Simulation summary

Compound	Space group	System	Functional	Remark	Result
yttrium aluminium monoclinic (Y$_4$Al$_2$O$_9$)	-	(001) facet, half a plane of O termination above O, Y, Y, O, O, Al, AlO$_3$, Y, Y, O, O, O, O, Y, Y, AlO$_3$, Al, O, O, Y, Y, O and 2 O, from the bulk band edges	hybrid DFT (HSE06)	-	ionisation energy 6.92 eV
monoclinic Ca$_2$PtSnO$_6$	P2$_1$/c	Li on the Ca site	r²SCAN with HSE06 band edges	further charges may be stable	number of unpaired electrons (q = 0) 1; number of unpaired electrons (q = -1) 0.00
monoclinic AlTaO$_4$	C2/m	Ta vacancy defect	r²SCAN with HSE06 band edges	-	ZPL position for hole capture by a center of charge -2 2.94 eV; reorganisation energy λ for hole capture by a centre of charge -2 1.01 eV; average phonon energy for hole capture in charge state -2 77 meV; lower bound on the electron–phonon coupling strength (Huang–Rhys S) for hole capture at defect charge -2 13.1; classical barrier for nonradiative hole capture in charge state -2 0.92 eV; vertical emission energy for radiative hole capture by the -2 state 1.93 eV
trigonal BaAg$_2$MnV$_2$O$_8$	P$\bar{3}$	(10$\bar{1}$0) facet, O (out of AgVO$_2$) termination above AgVO (out of AgVO$_2$) and O	r²SCAN+U	-	magnetization integrated within the sphere around each topmost Mn atom 4.09 μB
monoclinic Ag$_2$CdP$_2$S$_6$	C2/c	-	r²SCAN+rVV10	-	minimum P–S interatomic distance 2.03 angstrom; minimum Ag–S interatomic distance 2.47 angstrom; minimum Cd–S interatomic distance 2.66 angstrom
rutile TiO$_2$	-	pair made of a Ti vacancy defect and H at an interstitial site	DFT (r2SCAN)	sensitive to the host's soft mode; the host may rearrange around v_Ti–H_i(0)	metastable charge-state transition level (0/1−) referenced to the VBM 0.47 eV
β-InSe	P6$_3$/mmc	F on the Se site	DD-RSH-CAM	further charges may be stable	charge-state transition level (1+/1−) referenced to the VBM 1.10 eV; charge-state transition level (1+/1−) under the CBM 0.44 eV
BiBO3	P21/c	N on O's site, site 4e at 0.26 0.02 0.36	r²SCAN with HSE06 band edges	-	charge-state transition level (1+/0) referenced to the VBM 0.30 eV; charge-state transition level (1+/0) under the CBM 4.13 eV; charge-state transition level (0/1−) referenced to the VBM 1.11 eV; charge-state transition level (0/1−) under the CBM 3.32 eV